Crystal & Case & Method & Remark & Ionization energy [eV] \\
\hline
In$_{4}$TeS$_{3}$ & 2D form & HSEsol & doubtful & 6.1 \\
ZrI$_{2}$ & 2D form & HSE06@PBE & - & 4.2 \\